Task: estimate the RPBE result for rhombohedral ordered Ge$_{1.5}$Si$_{1.5}$N$_{4}$ (R3) (remark: doubtful).
Answer: hole mass (harmonic mean over directions) 1.551 m_e

Q: What does PBEsol+D3(BJ) give for monoclinic Al$_{3}$GaZn$_{2}$O$_{8}$ (Cm) (ε$_{biax}$ = -1.5% in the (001) plane)?
A: The hole mass (harmonic mean over directions) is 1.568 m_e.

Task: estimate the PBE result for cubic ZnMgTl$_{2}$H$_{6}$ (Fm$\bar{3}$m) (ε$_{biax}$ = +0.8% in the (110) plane) (remark: doubtful).
Answer: hole mass (harmonic mean over directions) 0.671 m_e

Q: What does r2SCAN give for trigonal ordered In$_{0.625}$Al$_{0.375}$N (P3m1)?
A: The hole mass (harmonic mean over directions) is 0.446 m_e.

Q: What does PBEsol give for an isolated sheet of PtSnS$_{4}$?
A: The hole mass (harmonic mean over directions) is 0.458 m_e.

Task: estimate the LDA result for cubic TiZrBa$_{2}$O$_{6}$ (Fm$\bar{3}$m) (uniaxial strain ε = -1% along [110]) (remark: doubtful).
Answer: hole mass (harmonic mean over directions) 1.159 m_e

Q: What does RPBE give for rhombohedral AlGa$_{2}$InS$_{6}$ (R3)?
A: The hole mass (harmonic mean over directions) is 0.638 m_e.

Task: estimate the PBEsol result for TaNbO5 (P21/m) (+1.12% shear strain between [100] and [010]).
Answer: hole mass (harmonic mean over directions) 2.280 m_e, energy relative to the unstrained cell 0.306 meV/atom and shear stress 0.646 GPa

Task: estimate the r2SCAN result for tetragonal Re$_{2}$AuNaO$_{8}$ (I$\bar{4}$) (at a pressure of 6 GPa) (remark: doubtful).
Answer: hole mass (harmonic mean over directions) 4.180 m_e

Q: What does PBEsol give for tetragonal AgRbO (P4/nmm) (same cell size and shape as RbKO) (remark: doubtful)?
A: The hole mass (harmonic mean over directions) is 2.863 m_e.

Q: What does PBE+D3(BJ) give for monoclinic SrC$_{2}$N$_{2}$Se$_{2}$ (C2/c) (uniaxial strain ε = -2.4% along [001]) (remark: doubtful)?
A: The hole mass (harmonic mean over directions) is 2.132 m_e.

Q: What does r2SCAN+D3(BJ) give for InGa2Al2As5 (I-4m2) (+2% biaxial strain in the (001) plane)?
A: The hole mass (harmonic mean over directions) is 0.153 m_e.

Q: What does PBE give for monoclinic YLaLi$_{6}$As$_{4}$ (P2/m)?
A: The hole mass (harmonic mean over directions) is 0.350 m_e.

Task: estimate the r2SCAN result for tetragonal barium aluminum tantalate (P4/mmm) (shear strain of +1.8% between the [100] and [001] directions) (remark: doubtful).
Answer: hole mass (harmonic mean over directions) 1.530 m_e

Task: estimate the GLLB-SC result for tetragonal BST50 (I4mm) (uniaxial strain ε = +1.5% along [100]) (remark: doubtful).
Answer: hole mass (harmonic mean over directions) 1.381 m_e

Q: What does LDA give for rhombohedral BiTl$_{3}$Se$_{3}$ (R3m)?
A: The hole mass (harmonic mean over directions) is 0.390 m_e.

Q: What does rev-vdW-DF2 give for ZnPbO2 (P4mm) (-3% uniaxial strain along [100], other dimensions held) (remark: doubtful)?
A: The hole mass (harmonic mean over directions) is 0.699 m_e.

Task: estimate the PBEsol result for an isolated sheet of BiSbTe$_{3}$ (biaxial in-plane strain ε = +1.5%).
Answer: hole mass (harmonic mean over directions) 0.651 m_e, energy relative to the unstrained cell 3.200 meV/atom and mean in-plane stress, positive in tension 1.052 N/m

Q: What does PBEsol give for bütschliite CaK$_{2}$C$_{2}$O$_{6}$ (uniaxial strain ε = +3% along [1$\bar{1}$00])?
A: The hole mass (harmonic mean over directions) is 2.292 m_e, the energy relative to the unstrained cell is 3.356 meV/atom and the uniaxial stress, positive in tension is 2.718 GPa.

Task: estimate the PBEsol result for WMoO6 (Cmm2) (+1.5% uniaxial strain along [001]) (remark: doubtful).
Answer: hole mass (harmonic mean over directions) 1.654 m_e

Q: What does PBEsol give for tetragonal Ti$_{2}$CaSrO$_{6}$ (P4mm) (ε$_{biax}$ = +2.4% in the (001) plane) (remark: doubtful)?
A: The hole mass (harmonic mean over directions) is 1.208 m_e.

Q: What does TASK give for WHfSi2O8 (Imm2) (remark: doubtful)?
A: The hole mass (harmonic mean over directions) is 3.716 m_e.

Task: estimate the vdW-DF-C09 result for orthorhombic Rb$_{2}$Se$_{3}$ (Cmc2$_{1}$) (uniaxial strain ε = -1.5% along [010]).
Answer: hole mass (harmonic mean over directions) 1.239 m_e, energy relative to the unstrained cell 0.543 meV/atom and uniaxial stress, positive in tension -0.377 GPa

Q: What does r2SCAN give for monoclinic PtTiS$_{4}$ (P2/m)?
A: The hole mass (harmonic mean over directions) is 0.480 m_e.